With DFT (LDA), we obtain for ordered Hf₀.₂₅Ti₀.₇₅Si₂ (space group Amm2) (-3% equibiaxial strain in (100)) a N(E) within ~0.4 eV of E_F of 0.266 states/eV per atom.